SrPt<sub>3</sub>As (P4mm, no. 99) / r2SCAN meta-GGA / shortest Pt–As distance: 2.36 Å / shortest Sr–Pt distance: 3.07 Å
K3Cu2PdF9 (P4/mmm) / r2SCAN meta-GGA / shortest Cu–F distance: 1.88 Å / shortest Pd–F distance: 2.09 Å / shortest K–F distance: 2.81 Å
YbZr<sub>2</sub>Ru<sub>3</sub> (P4/mmm, no. 123) / r2SCAN meta-GGA / shortest Zr–Ru distance: 2.76 Å / shortest Yb–Ru distance: 2.94 Å
Pd2CuIn (Fm-3m) / r2SCAN meta-GGA / shortest Pd–Cu distance: 2.71 Å / shortest Pd–In distance: 2.71 Å
CsCuIF (P3m1, no. 156) / r²SCAN+rVV10 / shortest Cu–F distance: 1.99 Å / shortest Cu–I distance: 2.63 Å / shortest Cs–F distance: 2.76 Å
Ca4AsSe2Cl (I4/mmm) / r²SCAN+rVV10 / shortest Ca–As distance: 2.83 Å / shortest Ca–Cl distance: 2.93 Å / shortest Ca–Se distance: 2.94 Å
LiAg<sub>2</sub>GaF<sub>6</sub> (P2<sub>1</sub>/c, no. 14) / r2SCAN meta-GGA / shortest Ga–F distance: 1.90 Å / shortest Li–F distance: 2.02 Å / shortest Ag–F distance: 2.42 Å
Hf6Sn2P (P-62m) / r2SCAN meta-GGA / shortest Hf–P distance: 2.62 Å / shortest Hf–Sn distance: 2.91 Å
NbFeSi (Cmcm, no. 63) / r2SCAN meta-GGA / shortest Fe–Si distance: 2.37 Å / shortest Nb–Si distance: 2.60 Å
Hg<sub>2</sub>Ga<sub>2</sub>IBr (Pmc2<sub>1</sub>, no. 26) / r²SCAN+rVV10 / shortest Hg–Ga distance: 2.79 Å / shortest Ga–Br distance: 2.88 Å / shortest Ga–I distance: 3.09 Å
Na<sub>2</sub>LaPaSe<sub>4</sub> (P2/m, no. 10) / r²SCAN+rVV10 / shortest Pa–Se distance: 2.93 Å / shortest Na–Se distance: 2.99 Å / shortest La–Se distance: 3.00 Å
Cr<sub>4</sub>Ga<sub>2</sub>CN (P-3m1, no. 164) / r2SCAN meta-GGA / shortest Cr–C distance: 2.02 Å / shortest Cr–N distance: 2.03 Å / shortest Cr–Ga distance: 2.65 Å
BaGaPO (P3m1) / r2SCAN meta-GGA / shortest Ga–O distance: 1.86 Å / shortest Ga–P distance: 2.46 Å / shortest Ba–O distance: 2.53 Å
LaMgRhSi2 (I-4m2) / r2SCAN meta-GGA / Si–Si nearest-neighbor distance: 2.43 Å / shortest Mg–Si distance: 2.57 Å / shortest Rh–Si distance: 2.57 Å / shortest La–Si distance: 3.19 Å
C<sub>20</sub>H<sub>20</sub>N<sub>6</sub>NiO<sub>10</sub> (P-1, no. 2) / r²SCAN+rVV10 / shortest O–H distance: 0.98 Å / shortest N–H distance: 1.02 Å / shortest C–H distance: 1.07 Å / shortest O–N distance: 1.23 Å / shortest C–O distance: 1.26 Å / shortest C–N distance: 1.32 Å
Au6ZnGe (I4/mmm) / r2SCAN meta-GGA / shortest Au–Zn distance: 2.76 Å / Au–Au nearest-neighbor distance: 2.77 Å / shortest Au–Ge distance: 2.84 Å